formula  symmetry  case  functional  remark  result
L12 Co$_3$V  -  -  vdW-DF-C09  -  density of states within about 0.4 eV of the Fermi energy 1.021 states/eV per atom
TiTa$_2$C$_2$Si  I4mm  $\mathrm{V_{Ti}}$ (q = 0), 30-atom cell  HSE12s  -  density of states within about 0.4 eV of the Fermi energy 0.338 states/eV per atom
Ni$_6$Rh$_3$VTa$_2$  C2/m  -  DFT-r2SCAN  -  density of states within about 0.4 eV of the Fermi energy 0.535 states/eV per atom; spin polarization ratio near the Fermi energy 36.66 %; G$_{VRH}$ 121.2 GPa; polycrystalline Young's modulus (Hill) 312.8 GPa; largest on-site spin moment 0.739 μ_B; alloy formation enthalpy from the P4/mmm parent compounds VRhNi$_2$ and TaRhNi$_2$ 4.555 meV/atom
Rh3Pt5  I4/mmm  neutral Rh vacancy (next to 10 Pt and 2 Rh), 32-atom cell  DFT-PBEsol  -  density of states within about 0.4 eV of the Fermi energy 1.554 states/eV per atom
Sn$_2$Cu$_2$Pd  P$\bar{6}$m2  -  DFT-r2SCAN  -  density of states within about 0.4 eV of the Fermi energy 0.293 states/eV per atom
MnP-type platinum silicide  -  $\mathrm{Ag_{Pt}}$, 1 in 16  r2SCAN+rVV10  -  density of states within about 0.4 eV of the Fermi energy 0.245 states/eV per atom
RuPdSrGe$_2$  I$\bar{4}$m2  $\mathrm{V_{Ru}}$ (q = 0), 25-atom cell  SCAN  -  density of states within about 0.4 eV of the Fermi energy 0.377 states/eV per atom
GaMnMg$_{14}$  P$\bar{6}$m2  $\mathrm{Ga_{Mg}}$ (q = 0) (next to 1 Ga, 10 Mg and 1 Mn), 48-atom cell  SCAN  -  density of states within about 0.4 eV of the Fermi energy 0.384 states/eV per atom; spin polarization ratio near the Fermi energy -14.72 %; largest on-site spin moment 4.123 μ_B
AlIrBa$_2$  R3m  -  DFT-r2SCAN  -  density of states within about 0.4 eV of the Fermi energy 0.891 states/eV per atom
A15 Nb$_3$Si  Pm$\bar{3}$n  $\mathrm{Cd_{Nb}}$, 1 in 24  BEEF-vdW  -  density of states within about 0.4 eV of the Fermi energy 0.877 states/eV per atom
AlPt$_4$Sr$_2$Ge$_3$  P$\bar{4}$m2  $\mathrm{V_{Ge}}$ (q = 0) (5-fold site), 30-atom cell  r2SCAN+D3(BJ)+SOC  -  density of states within about 0.4 eV of the Fermi energy 0.472 states/eV per atom
ordered ScAs$_{0.25}$Sb$_{0.75}$  Cmmm  -  SOGGA  -  density of states within about 0.4 eV of the Fermi energy 0.221 states/eV per atom
Al$_6$Fe  Cmcm  $\mathrm{Ta_{Al}}$ (site 2 of 3), 1 in 24  AM05  -  density of states within about 0.4 eV of the Fermi energy 0.364 states/eV per atom
Ag$_3$Pd  P6$_3$/mmc  $\mathrm{Pd_{Ag}}$ (q = 0), 24-atom cell  DFT-r2SCAN  doubtful  density of states within about 0.4 eV of the Fermi energy 0.296 states/eV per atom
Co$_4$La$_2$SrBaO$_{10}$  I4/mmm  -  HSE03  doubtful: the run may have ended in a false, metastable or unconverged electronic or spin state  density of states within about 0.4 eV of the Fermi energy 0.131 states/eV per atom; spin polarization ratio near the Fermi energy 45.75 %; largest on-site spin moment 2.324 μ_B
A15 PtV$_3$  -  $\mathrm{Al_{Pt}}$, 12.5% Al  DFT-r2SCAN  -  density of states within about 0.4 eV of the Fermi energy 1.029 states/eV per atom
AuPdSb$_4$  P4/mmm  -  DFT-PBEsol  -  density of states within about 0.4 eV of the Fermi energy 0.376 states/eV per atom; G$_{VRH}$ 10.61 GPa; polycrystalline Young's modulus (Hill) 30.65 GPa; c$_{11}$ 106.8 GPa; c$_{12}$ 89.75 GPa; c$_{13}$ 79.23 GPa
PdCo$_4$Zr  F$\bar{4}$3m  $\mathrm{Zr_{Pd}}$ (q = 0), 24-atom cell  DFT-r2SCAN  -  density of states within about 0.4 eV of the Fermi energy 0.817 states/eV per atom; spin polarization ratio near the Fermi energy -48.64 %; total magnetization of the cell 21.95 μ_B; largest on-site spin moment 1.689 μ_B
MoCs$_2$Br$_6$  Fm$\bar{3}$m  -  OFR2  -  density of states within about 0.4 eV of the Fermi energy 0.432 states/eV per atom; spin polarization ratio near the Fermi energy 99.94 %; largest on-site spin moment 1.721 μ_B
MoV$_4$Zr  F$\bar{4}$3m  $\mathrm{v_{Zr}}$ (q = 0), 24-atom cell  DFT-PBEsol  -  density of states within about 0.4 eV of the Fermi energy 1.371 states/eV per atom
NiUAs$_2$  P4/nmm  $\mathrm{H_{i}}$ (q = 0), 32-atom cell  N12  -  density of states within about 0.4 eV of the Fermi energy 1.432 states/eV per atom; spin polarization ratio near the Fermi energy 1.97 %; total magnetization of the cell 0.267 μ_B; largest on-site spin moment 1.719 μ_B
Hf4NbC4  I4/m  Mo substituting for Nb, 1 in 4  DFT-PBEsol  -  density of states within about 0.4 eV of the Fermi energy 0.398 states/eV per atom
NiCoY$_2$B$_2$N$_2$  P$\bar{4}$m2  $\mathrm{V_{Ni}}$ (q = 0), 32-atom cell  DFT-HSE06  -  density of states within about 0.4 eV of the Fermi energy 0.231 states/eV per atom
ZnPd$_6$Cr  Pmmm  $\mathrm{Pt_{Pd}}$ (next to 2 Cr, 8 Pd and 2 Zn), 1 in 24  BEEF-vdW  -  density of states within about 0.4 eV of the Fermi energy 0.947 states/eV per atom; total magnetization of the cell 0.001 μ_B; largest on-site spin moment 2.936 μ_B
Hf3SSe3Te2  Cm  -  optB88-vdW  -  density of states within about 0.4 eV of the Fermi energy 0.139 states/eV per atom
BiGa$_3$  P4mm  $\mathrm{Ge_{Ga}}$ (next to 4 Bi and 4 Ga), 1 in 24  DFT (LDA)  -  density of states within about 0.4 eV of the Fermi energy 0.440 states/eV per atom
AlAuPd$_2$  P4/mmm  $\mathrm{Cd_{Pd}}$, 1 in 16  mBEEF  -  density of states within about 0.4 eV of the Fermi energy 0.314 states/eV per atom
Mn2ZrCSi  Cmcm  N substituting for C, 1 in 6  DFT-HSE06  -  density of states within about 0.4 eV of the Fermi energy 0.379 states/eV per atom; spin polarization ratio near the Fermi energy 17.30 %; total magnetization of the cell 27.42 μ_B; largest on-site spin moment 2.530 μ_B
SnHf$_5$Sb$_2$  C2/c  $\mathrm{Al_{Sn}}$, 1 in 4  DFT-HSE06  -  density of states within about 0.4 eV of the Fermi energy 0.508 states/eV per atom
ordered PtSe$_{1.5}$Te$_{0.5}$  C2/m  -  optB88-vdW  -  density of states within about 0.4 eV of the Fermi energy 0.304 states/eV per atom
Ta$_2$Hf$_3$S$_5$Se$_5$  P3m1  $\mathrm{V_{Hf}}$ (q = 0) (next to 3 S and 3 Se), 45-atom cell  rev-vdW-DF2  -  density of states within about 0.4 eV of the Fermi energy 0.375 states/eV per atom
Nb$_3$TiC$_2$N$_2$  R3m  -  DFT (LDA)  -  density of states within about 0.4 eV of the Fermi energy 0.333 states/eV per atom